Calculations on Rh2Co4CuAl7 [Amm2] (+1.8% shear strain between [100] and [010]) with PBEsol yield a mean distance to the nearest neighbour of 2.458 Å, a shortest distance from Rh to its first shell of neighbours of 2.480 Å and a longest distance from Rh to its first shell of neighbours of 2.953 Å.
With PBE, we obtain for CrNiAs [P-62m] (-3.6% biaxial strain in the (0001) plane, other dimensions held) a mean distance to the nearest neighbour of 2.352 Å, a shortest distance from Cr to its first shell of neighbours of 2.462 Å and a longest distance from Cr to its first shell of neighbours of 2.811 Å.
With PBE, we obtain for Pd4Al3Si [R3] (on the lattice of Pd4Ga3Si) a mean distance to the nearest neighbour of 2.558 Å and a mean distance from the Al site to its 13 nearest neighbours of 2.836 Å.
Calculations on Ba2H6CoO6 [#14] (+3.6% biaxial strain in (010), no Poisson relaxation) with PBE yield a mean distance to the nearest neighbour of 1.276 Å, a shortest distance from Co to its first shell of neighbours of 2.054 Å and a longest distance from Co to its first shell of neighbours of 2.148 Å.
With PBEsol, we obtain for Sc3GaC [#221] (at the lattice parameters of Sc3SnC) a mean distance to the nearest neighbour of 2.425 Å and a mean distance from the Ga site to its 12 nearest neighbours of 3.168 Å.
With PBE, we obtain for CoCuAl2 [#123] (at the lattice parameters of RhCuAl2) a mean distance to the nearest neighbour of 2.567 Å and a mean distance from the Co site to its 8 nearest neighbours of 2.536 Å.
With PBE+D3(BJ), we obtain for 1T-SnSe2 [#164] (uniaxial [11-20] strain of +1.5%, laterally clamped) a mean distance to the nearest neighbour of 2.729 Å, a shortest distance from Se to its first shell of neighbours of 2.729 Å and a longest distance from Se to its first shell of neighbours of 2.746 Å.
With PBEsol, we obtain for a 2D sheet of TaMoO4 (in-plane strain: -1.5%, biaxial) a mean distance to the nearest neighbour of 2.023 Å, a height between the outermost atoms of 2.407 Å, a shortest distance from O to its first shell of neighbours of 2.021 Å and a longest distance from O to its first shell of neighbours of 2.052 Å.
With PBE+D3(BJ), we obtain for PbSnP2 [#160] (+4.5% biaxial strain in (0001), no Poisson relaxation) a mean distance to the nearest neighbour of 2.601 Å, a shortest distance from P to its first shell of neighbours of 2.503 Å and a longest distance from P to its first shell of neighbours of 2.753 Å.
Calculations on TaNb2C3 [P-6m2] (on the lattice of TaNb2N3) with PBEsol yield a mean distance to the nearest neighbour of 2.216 Å and a mean distance from the C site to its 6 nearest neighbours of 2.216 Å.
With PBEsol, we obtain for LaScO3 [#161] (at the lattice parameters of YScO3) a mean distance to the nearest neighbour of 2.083 Å and a mean distance from the La site to its 6 nearest neighbours of 2.459 Å.
With PBE, we obtain for Li2HOI [#62] (sheared by +3.6% between the [100] and [010] axes) a mean distance to the nearest neighbour of 1.711 Å, a shortest distance from H to its first shell of neighbours of 0.981 Å and a longest distance from H to its first shell of neighbours of 0.981 Å.